reactant complex of the gas-phase oxidative addition Ir(acac)(CO) + N2H4 → Ir(acac)(NH2)2(CO), singlet; acac: acetylacetonate by ωB97M-V//ωB97X-D3(BJ) (remark: not checked against measurements) -> 298 K enthalpy referenced to the isolated reactants -206.0 kJ mol⁻¹
the gas-phase reaction Co(MeCp)2 + H2 → Co(MeCp)H + MeCpH by PBE0-D3(BJ) (remark: not checked against measurements; a ground state's spin is unsure) -> molar enthalpy of reaction, Δ_rH_m, at 298 K 145.2 kJ mol⁻¹, entropy of reaction, ΔS_rxn (T = 298 K, P = 1 bar) 88 J/(mol K)
amorphous Ga-Zn oxide (Ga:Zn = 2:1), Ga atom (bonded to 4 O; 2.44 Å from the defect) at an O vacancy holding one H (charge -1; as H on metal; the missing O was bonded to 2 Ga and 2 Zn; nearest metals Ga at 1.1 Å, Ga at 1.7 Å, Zn at 2.5 Å, Ga at 3.2 Å and Zn at 3.4 Å) by LAK on r²SCAN geometries (remark: such values missed their lab check; a learned potential made the glass; metals trap two of the electrons, and in HSE06 such forms are almost never as stable as charge +1; includes a lasting rearrangement of the glass) -> ⁷¹Ga quadrupolar coupling constant C_Q 21.2 MHz
La,Ce-codoped polar orthorhombic (Pca2_1) ZrO2 with La on 6.25% and Ce on 3.12% of the cation sites and compensating vacancies on 1.56% of the O sites, stress-free, one quasi-random Zr29La2CeO63 cell, single domain, axis 1 the long one and 3 along the polarization as counted from fluorite by GGA-PBEsol (remark: not checked against measurements) -> piezoelectric stress coefficient e33 -1.50 C/m2, piezoelectric stress coefficient e31 -1.05 C/m2, piezoelectric stress coefficient e32 -1.59 C/m2, piezoelectric stress coefficient e15 -0.18 C/m2, piezoelectric stress coefficient e24 0.78 C/m2
a-InZnO (In:Zn = 1:1), O atom (bonded to 4 In; 3.43 Å from the defect) at an O vacancy holding one H (charge +1; as H on metal; the missing O was bonded to 3 In and 1 Zn; nearest metals Zn at 1.9 Å, In at 2.2 Å, In at 2.6 Å, In at 2.7 Å and Zn at 2.7 Å) by HSE06 on r²SCAN geometries (remark: such values missed their lab check; a learned potential made the glass; the sign means little, as η is near 1) -> ¹⁷O NMR quadrupolar coupling parameter C_Q 1.76 MHz
gaseous CoClBr⁺, quintet, cation of: bromochlorocobalt by ωB97X-D3(BJ) -> Hirshfeld charge on Co 0.69 e, Hirshfeld charge on Cl 0.04 e, Hirshfeld charge on Br 0.27 e, net Hirshfeld spin population at the Co site 2.90, net Hirshfeld spin population at the Cl site 0.42, net Hirshfeld spin population at the Br site 0.69
rock salt GaN with Er on 25% of the cation sites, stress-free, one quasi-random Ga36Er12N48 cell by HSE06 on r²SCAN+rVV10 geometries (remark: not checked against measurements; 4f levels left out) -> valence band offset relative to the wurtzite phase (anion-aligned) 0.52 eV, LUMO level relative to the wurtzite phase's LUMO, aligned at the anions 0.13 eV
alpha-quartz SiO2 [P3221], P on O's site, net spin 1 μB at charge +4 and 0 μB at charge +3, in a metastable form at charge +3 by DD-r²SCAN (remark: it has rearranged away from the named sites; one charge is never the lowest (negative U); a lower electronic state was found; an unsure charge correction; such values missed their lab check) -> energy released on relaxing charge state +4 from the equilibrium geometry of charge state +3 to its own 1.26 eV, Huang–Rhys factor on the q = +4 potential energy surface, starting from the q = +3 structure 28, ħΩ (charge +4, +4/+3 configuration coordinate) 37 meV, energy released on relaxing charge state +3 from the equilibrium geometry of charge state +4 to its own 1.19 eV, Huang–Rhys factor on the q = +3 potential energy surface, starting from the q = +4 structure 32, ħΩ (charge +3, +4/+3 configuration coordinate) 29 meV
SiFI(ads) → SiI(ads) + F(ads) on NiSi(010) (Ni/Si termination, b < a < c) by harmonic transition-state theory on optB88-vdW//rev-vdW-DF2 (remark: the same calculation in rev-vdW-DF2 missed its lab check on barriers; a much lower path may exist) -> log10(k_f/s⁻¹) at 200 °C 0.6, log10(k_f/s⁻¹) at 300 °C 2.7, log10(k_f/s⁻¹) at 400 °C 4.2, log10 of the reverse reaction rate per site in s⁻¹ at unit coverages and 300 °C 1.4
palladium–tungsten neutral-atom pair in isolation, lowest electronic state found, relative to the separate atoms by scalar-relativistic CCSD(T) (remark: not checked against measurements; lacks spin-orbit coupling, which matters here; less sure, as one determinant describes the pair poorly) -> V(r = 2.2 Å) -2.071 eV
lutetium–hafnium neutral-atom pair in isolation, lowest electronic state found, spin-unrestricted by scalar-relativistic LDA (remark: unlike r2SCAN's) -> net number of unpaired spins at a separation of 0.45 Å 3, net number of unpaired spins at a separation of 1.6 Å 1
clean (111) surface of copper, tetrakis(ethylmethylamido)hafnium adsorbed on a full inhibitor layer of 3-hexyne (bound by hexyne → C6H9* + ½ H2; 2.7 per nm²), less one molecule per cell,, 1.48 nm² cell, gas at 10 Pa by transition-state theory on r²SCAN+rVV10 (remark: not checked against measurements; with estimated vibrations) -> log10 of the fractional coverage of physisorbed or chemisorbed intact molecules in equilibrium with the gas at 250 °C, not counting reactions -7.1
Zn-substituted wurtzite BeO (16.7% cation-site substitution), stress-free, one quasi-random Be40Zn8O48 cell, single domain by r²SCAN+rVV10 (remark: not checked against measurements) -> elastic tensor component C11 385 GPa, elastic tensor component C12 135 GPa, elastic tensor component C13 107 GPa, elastic tensor component C33 415 GPa, elastic tensor component C44 114 GPa
the aqueous cleavage of the Si-O bond of SiF2-O in the ring SiF2O(SiH2O) (a cluster model of strained SiO2) by water, 3 further explicit waters, in pure water, associative path by r²SCAN-D4/SMD//B3LYP-D4 (remark: this method missed its lab check) -> Gibbs free energy of the reactant complex relative to the separated reactants at 25 °C 23.0 kJ mol⁻¹, G(first intermediate, adduct) − G(separated reactants) at 25 °C -42.4 kJ mol⁻¹, Gibbs energy ΔG of the 2nd intermediate (addition complex) relative to the infinitely separated reactants at 25 °C -49.2 kJ mol⁻¹, Gibbs free energy of the product complex relative to the separated reactants at 25 °C -119.3 kJ mol⁻¹
hydroxylated m-HfO2(-111) slab with 2.3 singly coordinated and 2.3 bridge-bonded OH groups per nm² of surface, C atom (bonded to 3 H and N; one of 2 alike) of intact adsorbed SiMe3(NMe2), coverage 0.76 per nm² by PBEsol ΔSCF on r²SCAN+rVV10 geometries (remark: its lab check passed, but had no case like this) -> carbon 1s ionisation energy referred to the adsorbate-free surface's vacuum level after calibration against a single measured line 290.42 eV
pristine rhodium (111) substrate, Cl atom (bonded to 3 Rh of the surface) of reacted WCl6 (split into Cl5W (on Rh) and Cl (on Rh)), coverage 1.01 per nm² by RPBE ΔSCF on r²SCAN+rVV10 geometries (remark: not checked against measurements; other products may be lower) -> Cl 2p3/2 binding energy shift relative to Cl bonded to W in gas-phase WCl6 (work function of the adsorbate-free surface added) -2.00 eV